TaVTe4 [P2/m], 2D form, 2 ML; PBE; net magnetization: 0.3 Bohr magnetons per atom
theophrastite (H2NiO2), 2D form, 4 ML; LDA; net magnetization: 0.4 Bohr magnetons per atom
FeMnSe2 [P-3m1]; PBE; net magnetization: 1.2 Bohr magnetons per atom
Ir2Co [C2/c], (001) facet, film 4.3 angstroms in thickness; PBEsol (remark: doubtful); net magnetization: 0.5 Bohr magnetons per atom
rutile MoO2 [P42/mnm]; PBEsol; net magnetization: 0.6 Bohr magnetons per atom
SbTiO3 [R3m], (11-20) facet, film 8.5 angstroms in thickness; r2SCAN (remark: doubtful); net magnetization: 0.2 Bohr magnetons per atom
TaCrO4 [Pmn21]; r²SCAN+rVV10; net magnetization: 0.5 Bohr magnetons per atom
Co2Mg [P63/mmc], (10-10) facet, film 12.3 angstroms in thickness; PBEsol; net magnetization: 0.9 Bohr magnetons per atom
Au2Mn [I4/mmm], (001) facet, film 8.7 angstroms in thickness; PBEsol; net magnetization: 1.5 Bohr magnetons per atom
FeCo, (110)-oriented slab, t ≈ 8 Å, outermost Fe atoms replaced with Al; PBE; net magnetization: 1.2 Bohr magnetons per atom
CoCdF4 [Cmmm], (010) facet, film 6.9 angstroms in thickness; PBEsol; net magnetization: 0.5 Bohr magnetons per atom
Co2SrAs2 [I4/mmm], (101) facet, film 7.5 angstroms in thickness; r2SCAN (remark: doubtful); net magnetization: 0.0 Bohr magnetons per atom